Simulation summary

crystal  space group  functional  result
Pd14GaSn  P4/mmm, #123  DFT-r2SCAN  formation energy -0.2 eV/atom
MnTiMoO6  P42nm  r2SCAN+U  electron occupation of the 2p subshell per oxygen atom 4.9; mean energy of the filled oxygen 2p states measured from the valence band edge -3.69 eV